Relaxed structures from a DFT study of an ordered monolayer of the alcohol C18H38O (R-OH → RO* + ½ H2, R = octadecyl) on bare TiN(100)

They can include metastable forms, forms that only their symmetry keeps from distorting, and reference structures, such as a clean host or a free molecule. Many lattices were held, and may come from another functional. Learned potentials proposed many of the starting structures, and made any amorphous part.

A slab (36 C, 74 H, 28 N, 2 O and 28 Ti atoms), relaxed in rev-vdW-DF2 with the first 28 atoms held:
168
Lattice="-5.7992 7.4561 0 -5.7992 -3.3138 0 0 0 48" pbc="T T F"
Ti -6.214 -1.243 1
N -4.142 -0.829 1
Ti -2.071 -0.414 1
N 0 0 1
N -6.628 0.828 1
Ti -4.557 1.243 1
N -2.485 1.657 1
N -9.113 2.485 1
Ti -7.042 2.9 1
N -4.971 3.314 1
Ti -2.9 3.728 1
Ti -9.527 4.556 1
N -7.456 4.971 1
Ti -5.385 5.385 1
N -6.214 -1.243 3.112
Ti -4.142 -0.829 3.112
N -2.071 -0.414 3.112
Ti 0 0 3.112
Ti -6.628 0.828 3.112
N -4.557 1.243 3.112
Ti -2.485 1.657 3.112
Ti -9.113 2.485 3.112
N -7.042 2.9 3.112
Ti -4.971 3.314 3.112
N -2.9 3.728 3.112
N -9.527 4.557 3.112
Ti -7.456 4.971 3.112
N -5.385 5.385 3.112
Ti -6.217 -1.214 5.218
N -4.141 -0.832 5.242
Ti -2.073 -0.411 5.229
N -0.003 0.002 5.235
Ti -8.664 0.441 5.229
Ti -4.582 1.243 5.224
N -2.494 1.663 5.243
Ti -7.066 2.867 5.218
Ti -9.527 4.529 5.217
N -7.45 4.964 5.245
Ti -5.359 5.382 5.217
N -6.623 0.83 5.279
N -9.114 2.483 5.28
N -4.967 3.312 5.252
Ti -4.147 -0.82 7.231
Ti -2.469 1.642 7.236
Ti -4.973 3.311 7.234
Ti -7.469 4.983 7.226
Ti -5.802 7.443 7.22
N -6.204 -1.265 7.33
N -7.028 2.91 7.341
N -9.534 4.576 7.341
N -5.405 5.375 7.341
N -2.07 -0.418 7.407
N -4.548 1.247 7.374
N -2.906 3.718 7.36
Ti -6.618 0.824 7.599
Ti -9.12 2.496 7.552
O -6.703 0.671 9.435
O -9.228 2.678 9.381
H -1.878 1.469 9.632
H -8.678 0.51 9.988
H -9.934 4.529 9.965
H -6.107 6.302 10.053
C -7.676 0.217 10.352
C -9.81 3.493 10.36
C -1.848 2.024 10.598
H -5.091 4.135 10.595
H -3.974 1.756 10.894
C -5.349 6.269 10.863
H -6.686 -1.582 11.064
H -2.909 -0.535 11.08
H -9.113 3.554 11.219
H -7.523 0.74 11.316
C -5.244 4.852 11.424
C -3.036 1.598 11.463
H -7.365 4.502 11.61
H -5.708 6.959 11.65
C -2.981 0.15 11.949
H -6.207 2.303 11.987
H -4.336 4.779 12.054
H -5.107 -0.159 12.193
C -6.462 4.433 12.243
H -3.099 2.268 12.344
H -2.054 -0.005 12.535
H -9.72 5.089 12.602
C -4.189 -0.232 12.807
C -6.342 3.021 12.818
H -8.463 2.662 13.056
H -6.616 5.155 13.069
C -4.08 -1.632 13.412
H -7.254 0.472 13.45
H -5.42 2.953 13.429
H -6.205 -2.002 13.607
H -4.308 0.51 13.621
C -7.543 2.607 13.67
H -3.173 -1.688 14.045
H -10.783 3.275 14.02
C -5.296 -2.049 14.239
C -7.426 1.203 14.263
H -3.758 4.191 14.428
H -7.688 3.341 14.486
H -2.646 1.964 14.762
C -10.962 4.005 14.834
H -6.526 1.146 14.906
H -1.483 -0.535 15.009
H -5.46 -1.316 15.053
C -8.656 0.782 15.065
H -6.06 4.75 15.434
H -10.058 3.962 15.473
C -2.771 2.67 15.607
C -6.379 6.881 15.649
H -4.903 2.388 15.828
H -8.811 1.489 15.904
H -3.819 0.129 16.093
H -7.654 -0.751 16.221
C -6.241 5.481 16.246
C -3.986 2.26 16.436
H -8.362 5.089 16.419
H -0.759 0.155 16.462
H -7.172 2.911 16.856
H -5.338 5.442 16.887
C -3.915 0.823 16.951
C -7.459 5.048 17.06
H -6.047 0.554 17.207
H -4.099 2.953 17.292
H -4.962 -1.712 17.463
H -2.989 0.691 17.545
C -7.329 3.65 17.665
C -5.12 0.422 17.799
H -9.454 3.307 17.874
H -7.638 5.782 17.87
C -5.05 -1.014 18.319
H -8.317 1.099 18.287
H -6.417 3.603 18.292
C -8.542 3.243 18.5
H -7.182 -1.281 18.587
H -5.214 1.118 18.655
H -4.121 -1.146 18.907
H -6.094 7.227 18.854
C -8.441 1.841 19.101
C -6.253 -1.408 19.176
H -8.69 3.978 19.314
H -4.772 4.879 19.337
C -0.38 0.474 19.706
H -7.523 1.766 19.716
H -3.662 2.638 19.72
H -6.342 -0.707 20.029
H -2.508 0.194 19.987
C -3.855 4.782 19.951
H -5.248 -2.967 20.29
H -7.162 5.41 20.261
C -3.791 3.373 20.539
C -1.575 0.08 20.573
H -5.926 3.11 20.725
H -9.765 2.204 20.771
H -4.853 0.839 21.122
C -7.283 6.108 21.11
H -2.886 3.278 21.172
H -3.627 -1.677 21.366
H -1.664 0.787 21.42
C -5.027 3.001 21.36
H -6.362 6.006 21.713
C -4.967 1.584 21.927
C -8.492 5.692 21.947
H -5.15 3.728 22.184
H -8.407 4.649 22.291
H -5.88 1.331 22.49
H -4.108 1.464 22.607
H -2.8 -1.123 22.837

A slab (36 C, 74 H, 28 N, 2 O and 28 Ti atoms), relaxed in rev-vdW-DF2 with the first 28 atoms held:
168
Lattice="-5.7992 7.4561 0 -5.7992 -3.3138 0 0 0 48" pbc="T T F"
Ti -6.214 -1.243 1
N -4.142 -0.829 1
Ti -2.071 -0.414 1
N 0 0 1
N -6.628 0.828 1
Ti -4.557 1.243 1
N -2.485 1.657 1
N -9.113 2.485 1
Ti -7.042 2.9 1
N -4.971 3.314 1
Ti -2.9 3.728 1
Ti -9.527 4.556 1
N -7.456 4.971 1
Ti -5.385 5.385 1
N -6.214 -1.243 3.112
Ti -4.142 -0.829 3.112
N -2.071 -0.414 3.112
Ti 0 0 3.112
Ti -6.628 0.828 3.112
N -4.557 1.243 3.112
Ti -2.485 1.657 3.112
Ti -9.113 2.485 3.112
N -7.042 2.9 3.112
Ti -4.971 3.314 3.112
N -2.9 3.728 3.112
N -9.527 4.557 3.112
Ti -7.456 4.971 3.112
N -5.385 5.385 3.112
Ti -6.257 -1.258 5.23
N -4.156 -0.833 5.249
Ti -2.071 -0.413 5.234
N -6.621 0.833 5.244
Ti -4.52 1.243 5.221
N -9.12 2.481 5.243
Ti -7.045 2.921 5.217
N -4.972 3.314 5.235
Ti -2.898 3.706 5.217
N -11.588 4.147 5.238
Ti -9.491 4.57 5.227
Ti -5.424 5.385 5.223
N -2.488 1.652 5.276
N -7.459 4.975 5.278
Ti -4.128 -0.829 7.24
Ti -0.016 0 7.235
Ti -6.635 0.818 7.226
Ti -9.102 2.502 7.223
Ti -4.969 3.311 7.225
N -2.076 -0.413 7.336
N -8.707 0.434 7.342
N -5.371 5.39 7.328
N -6.213 -1.239 7.377
N -4.571 1.237 7.366
N -7.039 2.882 7.353
N -9.527 4.555 7.388
Ti -2.505 1.669 7.6
Ti -7.445 4.962 7.59
O -2.491 1.758 9.443
O -7.188 4.962 9.436
H -5.719 7.173 9.578
H -5.144 4.681 9.715
H -7.688 1.014 10.007
H -6.364 -1.182 10.065
C -6.031 5.129 10.222
C -7.407 -1.099 10.437
C -5.76 6.594 10.529
H -9.392 3.254 10.7
H -4.298 -1.821 10.828
C -7.652 0.341 10.888
H -0.836 -0.456 11.067
H -6.152 4.581 11.176
H -5.58 0.818 11.262
H -1.692 1.551 11.321
C -10.271 3.537 11.311
H -8.641 0.419 11.379
C -4.351 -2.455 11.735
C -6.529 0.779 11.833
H -7.027 2.878 11.755
H -8.024 5.116 12.072
H -3.211 -0.011 12.207
H -10.249 2.887 12.209
H -5.279 -2.161 12.263
C -6.754 2.126 12.516
H -6.38 0.002 12.609
H -4.664 2.663 12.591
C -8.955 5.324 12.626
C -3.168 -0.676 13.093
H -7.624 2.06 13.199
C -5.519 2.587 13.294
H -5.961 4.708 13.3
H -1.038 -0.408 13.387
H -8.951 4.652 13.508
H -4.103 -0.484 13.655
H -2.19 1.846 13.651
C -1.975 -0.287 13.965
H -5.233 1.804 14.023
C -5.686 3.919 14.024
H -3.565 4.33 14.091
C -2.062 1.142 14.498
H -10.518 3.173 14.601
H -5.732 -1.837 14.707
H -6.54 3.856 14.727
H -1.893 -0.992 14.816
C -4.431 4.351 14.782
H -6.892 0.381 15.063
H -2.978 1.248 15.112
C -6.647 -1.756 15.327
C -4.543 5.744 15.403
H -8.209 2.733 15.574
H -4.199 3.609 15.571
C -6.753 -0.34 15.893
H -9.289 4.973 15.898
H -4.627 0.007 16.107
H -5.44 5.791 16.052
H -0.708 0.841 16.159
C -9.11 2.839 16.209
H -7.668 -0.261 16.512
H -5.817 2.207 16.505
C -5.542 0.071 16.729
C -9.182 4.269 16.746
H -8.966 2.133 17.05
H -7.048 4.519 16.991
H -2.295 -0.659 17.224
C -5.66 1.474 17.321
H -10.103 4.39 17.351
H -5.396 -0.661 17.547
H -3.537 1.852 17.513
C -7.969 4.666 17.586
H -6.569 1.531 17.951
H -4.764 4.022 17.986
C -4.444 1.886 18.15
C -8.022 6.109 18.089
H -7.877 3.978 18.45
H -5.89 6.352 18.365
H -1.157 1.177 18.608
H -3.154 -1.194 18.668
C -4.571 3.273 18.779
H -8.252 0.367 18.915
H -4.273 1.136 18.947
C -6.82 6.498 18.949
H -5.463 3.3 19.436
C -1.074 0.48 19.465
H -9.461 2.511 19.479
C -3.338 3.685 19.581
H -4.741 -2.569 19.714
H -6.743 5.804 19.809
H -5.875 -0.316 20.036
H -1.998 0.624 20.058
C -9.26 1.741 20.249
C -5.663 -2.452 20.317
H -7.134 2.088 20.373
H -3.131 2.921 20.354
C -5.729 -1.029 20.871
H -8.264 4.294 20.925
H -4.344 5.061 20.918
H -3.597 -0.714 21.021
C -8.013 2.13 21.044
H -5.565 -3.169 21.156
H -4.737 1.533 21.42
H -6.627 -0.928 21.511
C -4.489 -0.622 21.669
C -8.102 3.513 21.686
H -7.829 1.368 21.824
C -4.573 0.799 22.227
H -7.18 3.765 22.235
H -8.943 3.568 22.396
H -4.335 -1.339 22.496
H -3.649 1.083 22.756
H -5.411 0.898 22.936
